{"formula": "Ag2SnTiS4", "sg": "Pmn21", "case": "(010) surface, 13.1 Å film", "xc": "DFT-r2SCAN", "electron affinity χ [eV]": 4.39}
{"formula": "orthorhombic InAl4P2As3", "sg": "Imm2, orthorhombic", "case": "(100) facet, 4.0 Å film", "xc": "TASK", "electron affinity χ [eV]": 2.86}
{"formula": "trigonal CaMg5As4", "sg": "P-3m1, trigonal", "case": "(11-20) facet, 6.4 Å film", "xc": "HISS", "electron affinity χ [eV]": 3.55}
{"formula": "tetragonal RbAuC2", "sg": "P4/mmm, tetragonal", "case": "(110) facet, 15.8 Å film", "xc": "HSE12+SOC", "electron affinity χ [eV]": 2.46}
{"formula": "CaTl2I4", "sg": "C2/m", "case": "(100) surface, 6.5 Å film", "xc": "DFT-HSE06", "electron affinity χ [eV]": 2.89}
{"formula": "Fr2SnI4", "case": "film, in (100) orientation,, about 9 Å thick (on the ordered crystal's own axes)", "xc": "DFT-HSE06", "electron affinity χ [eV]": 3.22}
{"formula": "triclinic In2Al2AsSb3", "sg": "P1, triclinic", "case": "(010) facet, 6.6 Å film", "xc": "HSE12s", "electron affinity χ [eV]": 4.59}
{"formula": "InGaAl2N4", "sg": "C2/m", "case": "(010) surface, 7.5 Å film", "xc": "DFT-HSE06", "electron affinity χ [eV]": 4.30}
{"formula": "trigonal GaAl2N3", "sg": "P31m, trigonal", "case": "(10-10) facet, 14.1 Å film", "xc": "SCAN", "electron affinity χ [eV]": 2.97}
{"formula": "BiSbSe2Te", "sg": "R3m", "case": "sheet, 2 layers", "xc": "r2SCAN+D4", "electron affinity χ [eV]": 4.70}
{"formula": "Na2PtS2", "sg": "Immm", "case": "(010) surface, 9.9 Å film", "xc": "DFT-r2SCAN", "electron affinity χ [eV]": 4.81}
{"formula": "monoclinic SrSnS2", "sg": "P21/m, monoclinic", "case": "(100) facet, 8.4 Å film", "xc": "DFT-PBEsol", "electron affinity χ [eV]": 3.17}
{"formula": "orthorhombic In2GaP2Sb", "sg": "Imm2, orthorhombic", "case": "(010) facet, 6.3 Å film", "xc": "r2SCAN+D3(BJ)", "electron affinity χ [eV]": 4.24}
{"formula": "Ba3SnCl2", "case": "(010) film, about 10 Å thick (on the ordered crystal's own axes), with Ca for the outermost Ba", "xc": "DFT-PBEsol", "electron affinity χ [eV]": 3.02}
{"formula": "rhombohedral Ca2HgI4", "sg": "R-3m, rhombohedral", "case": "nanosheet, 2 layers", "xc": "DFT (LDA)", "electron affinity χ [eV]": 3.27}
{"formula": "orthorhombic SrGeOSe2", "sg": "P212121, orthorhombic", "case": "(100) facet, 4.6 Å film", "xc": "DFT-HSE06", "electron affinity χ [eV]": 2.78}
{"formula": "orthorhombic Ca2MgS3", "sg": "Immm, orthorhombic", "case": "(010) facet, 13.8 Å film", "xc": "rMS-RPBEl", "electron affinity χ [eV]": 1.69}
{"formula": "orthorhombic MgVO3", "sg": "Cmcm, orthorhombic", "case": "(110) facet, 4.7 Å film", "xc": "DFT-PBEsol", "electron affinity χ [eV]": 3.49}
{"formula": "tetragonal AgZnAsO4", "sg": "I-4, tetragonal", "case": "(100) facet, 7.5 Å film", "xc": "DFT-r2SCAN", "electron affinity χ [eV]": 5.17}
{"formula": "monoclinic tellurium(VI) oxide", "sg": "C2/m, monoclinic", "case": "nanosheet, 3 layers", "xc": "r2SCAN+D3(BJ)", "electron affinity χ [eV]": 6.50}
{"formula": "hexagonal LiAgC2", "sg": "P-6m2, hexagonal", "case": "(11-20) facet, 5.6 Å film", "xc": "DFT-PBEsol", "electron affinity χ [eV]": 4.12}
{"formula": "Ag2GeS3", "sg": "Imm2", "case": "(100) surface, 3.8 Å film", "xc": "WC", "electron affinity χ [eV]": 3.68}
{"formula": "monoclinic Cu2HgGeS3Te", "sg": "Cm, monoclinic", "case": "(010) facet, 7.9 Å film", "xc": "BEEF-vdW", "electron affinity χ [eV]": 4.50}
{"formula": "trigonal InGa3Al2N6", "sg": "P31m, trigonal", "case": "(10-10) facet, 4.8 Å film", "xc": "DFT-r2SCAN", "electron affinity χ [eV]": 4.10}
{"formula": "NaLi2Sb", "sg": "Fm-3m", "case": "(110) surface, 7.2 Å film", "xc": "DFT-r2SCAN", "electron affinity χ [eV]": 3.16}
{"formula": "orthorhombic barium trisulfide", "sg": "Aea2, orthorhombic", "case": "(100) facet, 3.4 Å film", "xc": "DFT (LDA)", "electron affinity χ [eV]": 3.40}
{"formula": "tetragonal CsLiMgS2", "sg": "I-4m2, tetragonal", "case": "(100) facet, 6.2 Å film", "xc": "DFT-r2SCAN", "electron affinity χ [eV]": 2.42}
{"formula": "Sn4GeS5Se5", "sg": "Cm", "case": "sheet, 2 layers", "xc": "PBEsol+D3(BJ)", "remark": "doubtful", "electron affinity χ [eV]": 5.65}
{"formula": "orthorhombic NaBi3O4Br2", "sg": "Amm2, orthorhombic", "case": "(110) facet, 5.9 Å film", "xc": "DFT-HSE06", "electron affinity χ [eV]": 2.34}
{"formula": "rhombohedral InAlSb2", "sg": "R3m, rhombohedral", "case": "(11-20) facet, 11.2 Å film", "xc": "HSE06@PBE", "electron affinity χ [eV]": 3.85}
{"formula": "tetragonal Li4OBr2", "sg": "I4/mmm, tetragonal", "case": "(100) facet, 7.8 Å film", "xc": "DFT-PBEsol", "electron affinity χ [eV]": 1.76}
{"formula": "tetragonal SnGe4Si", "sg": "I-4m2, tetragonal", "case": "(100) facet, 6.1 Å film, hydrogen-capped", "xc": "WC", "electron affinity χ [eV]": 3.26}